Calculated properties

r2SCAN meta-GGA gives the (101) facet of As4SiSnZn2 (I-4) (a half layer of Zn termination above As) a surface energy averaged over both terminations of 0.83 J/m2 and an average isotropic surface stress (positive = tensile) of 0.7 N/m.

r2SCAN meta-GGA gives the (100) surface of cubic BaTiO3 (Pm-3m) (ending in BaO over TiO2 and, on the other side, ending in TiO2 over BaO) a surface energy averaged over both terminations of 1.13 J/m2, a position of filled surface states above the valence band edge of 1.25 eV, an onset of empty surface states below the bulk CB edge of 0.24 eV and an average isotropic surface stress (positive = tensile) of 2.4 N/m.

r2SCAN meta-GGA gives the (111) surface of AgCr2S4 (Fd-3m) (ending in Cr over Ag and, on the other side, ending in Ag over 3 S) a surface energy averaged over both terminations of 0.87 J/m2 and an average isotropic surface stress (positive = tensile) of -0.3 N/m.

r2SCAN meta-GGA predicts that the (010) surface of LuNiSn4 (Cmmm) (ending in half a plane of Sn over Ni and, on the other side, ending in half a plane of Sn over Lu) has a surface energy averaged over both terminations of 0.80 J/m2 and an average isotropic surface stress (positive = tensile) of 1.9 N/m.

r2SCAN meta-GGA predicts that the (011) facet of Ga6Hf3Mn2 (Pmmn) (Ga termination above HfGa and, on the other side, 2 Mn termination above Ga and Ga) has a surface energy averaged over both terminations of 1.55 J/m2 and an average isotropic surface stress (positive = tensile) of 2.0 N/m.

r2SCAN meta-GGA gives the (111) surface of Ni7Pt (Fm-3m) (ending in Ni3Pt over 4 Ni and, on the other side, ending in 4 Ni over Ni3Pt) a surface energy averaged over both terminations of 1.99 J/m2 and an average isotropic surface stress (positive = tensile) of 2.3 N/m.

r2SCAN meta-GGA gives the (10-11) facet of Ir3Mg13 (R-3c) (2 Mg termination above Mg and, on the other side, Mg termination above Mg2Ir) a surface energy averaged over both terminations of 1.06 J/m2 and an average isotropic surface stress (positive = tensile) of 0.9 N/m.

r2SCAN meta-GGA gives the (100) facet of CN3Ti4 (Pm-3m) (Ti2CN termination above Ti2N2 and, on the other side, Ti2N2 termination above Ti2CN) a surface energy averaged over both terminations of 1.52 J/m2 and an average isotropic surface stress (positive = tensile) of 4.0 N/m.

r2SCAN meta-GGA predicts that the (100) surface of W3Mo (Fm-3m) (ending in half a plane of WMo over 2 W) has a surface energy averaged over both terminations of 4.13 J/m2 and an average isotropic surface stress (positive = tensile) of 2.7 N/m.

r2SCAN+rVV10 gives the (001) facet of ordered Cd0.25Zn0.75Se (Amm2) (a half layer of Zn termination above 2 Se and, on the other side, a half layer of Zn termination above Se) a surface energy averaged over both terminations of 0.63 J/m2 and an average isotropic surface stress (positive = tensile) of -0.1 N/m.

r2SCAN meta-GGA predicts that the (010) facet of Ag2Mg10Y (Fmmm) (2 Ag termination above 2 Mg and, on the other side, 2 Mg termination above 2 Mg and YMg2) has a surface energy averaged over both terminations of 0.97 J/m2 and an average isotropic surface stress (positive = tensile) of -0.1 N/m.

r2SCAN+U gives the (10-11) facet of CoO6RuSr (P312) (a half layer of O termination above 2 O and Ru and, on the other side, a half layer of O termination above Co) a surface energy averaged over both terminations of 0.70 J/m2 and an average isotropic surface stress (positive = tensile) of 0.4 N/m.

r2SCAN meta-GGA predicts that the (100) surface of RuGa3 (P42/mnm) (ending in 2 Ga over RuGa2 and, on the other side, ending in RuGa2 over RuGa2) has a surface energy averaged over both terminations of 1.55 J/m2 and an average isotropic surface stress (positive = tensile) of 1.1 N/m.

r2SCAN meta-GGA predicts that the (103) surface of AgBS2 (I-42d) (ending in half a plane of S over Ag) has a surface energy averaged over both terminations of 0.32 J/m2, an onset of empty surface states below the bulk CB edge of 0.58 eV and an average isotropic surface stress (positive = tensile) of 0.5 N/m.

r2SCAN meta-GGA predicts that the (110) facet of Ag16Ca6N (Im-3m) (Ca2Ag4N termination above 2 Ca and, on the other side, 2 Ca termination above Ag) has a surface energy averaged over both terminations of 0.85 J/m2 and an average isotropic surface stress (positive = tensile) of 0.6 N/m.

r2SCAN meta-GGA predicts that the (110) facet of filled skutterudite Fe4PrSb12 (Sb termination above 2 Sb and, on the other side, 2 Sb termination above Fe2Sb2) has a surface energy averaged over both terminations of 0.81 J/m2 and an average isotropic surface stress (positive = tensile) of 0.1 N/m.

r2SCAN meta-GGA predicts that the (100) facet of Mg3NiSc4 (P4/mmm) (Mg3Ni termination above 4 Sc and, on the other side, 4 Sc termination above Mg3Ni) has a surface energy averaged over both terminations of 1.42 J/m2 and an average isotropic surface stress (positive = tensile) of 1.0 N/m.

r2SCAN+rVV10 predicts that the (10-11) facet of In4MgMnSe8 (R3m) (In termination above Mg and, on the other side, In termination above 4 Se) has a surface energy averaged over both terminations of 0.61 J/m2 and an average isotropic surface stress (positive = tensile) of 0.6 N/m.

r2SCAN meta-GGA gives the (001) facet of P2SSe3Y6 (C2/m) (Y termination above Se, Y and P and, on the other side, S termination above Y) a surface energy averaged over both terminations of 1.09 J/m2 and an average isotropic surface stress (positive = tensile) of 0.7 N/m.

r2SCAN+rVV10 gives the (112) facet of AgInTe3Zn (Cm) (AgInTe3Zn termination above AgInTe3Zn) a surface energy averaged over both terminations of 0.41 J/m2 and an average isotropic surface stress (positive = tensile) of 0.4 N/m.

r2SCAN meta-GGA gives the (100) facet of Co3Ga2Zn (P4/mmm) (3 Co termination above ZnGa2 and, on the other side, ZnGa2 termination above 3 Co) a surface energy averaged over both terminations of 2.05 J/m2 and an average isotropic surface stress (positive = tensile) of 2.1 N/m.

r2SCAN+U gives the (100) facet of beta-cobalt(II) sulfate (a half layer of Co termination above 3 O) a surface energy averaged over both terminations of 0.91 J/m2, a position of filled surface states above the valence band edge of 0.46 eV, an onset of empty surface states below the bulk CB edge of 0.49 eV and an average isotropic surface stress (positive = tensile) of -1.4 N/m.

r2SCAN meta-GGA gives the (10-10) facet of Cu2MgY (P6_3/mmc) (2 Mg termination above YCu2 and, on the other side, YCu2 termination above YCu2) a surface energy averaged over both terminations of 1.25 J/m2 and an average isotropic surface stress (positive = tensile) of 1.0 N/m.

r2SCAN meta-GGA predicts that the (101) facet of AuBe12 (I4/mmm) (Be termination above Be and 4 Be and, on the other side, AuBe4 termination above Be) has a surface energy averaged over both terminations of 1.20 J/m2 and an average isotropic surface stress (positive = tensile) of 2.2 N/m.